Simulation summary

r²SCAN predicts that In3P2As (Imm2) has a longitudinal speed of sound in a polycrystal of 4.641 km/s, a transverse speed of sound in a polycrystal of 2.558 km/s and an elastic Debye temperature of 284.3 K.